Si(001) 2×1 surface without co-adsorbates, reaction SiH2* → Si* + H2(g) (elimination from an adsorbed fragment; the group's H leaves with one of its own H atoms) bridging the two atoms of one dimer (Si and Si), lateral cell area of 2.36 nm² by transition-state theory on r2SCAN+rVV10 (remark: not checked against measurements; a higher saddle may lie on the way) => log10 of the rate constant of crossing the barrier in s⁻¹ (400 °C) 1.3, log10 of the rate constant of crossing the barrier in s⁻¹ (600 °C) 4.3, log10 of the rate constant of crossing the barrier in s⁻¹ (800 °C) 6.3, log10 of the rate constant of crossing the barrier in s⁻¹ (1000 °C) 7.6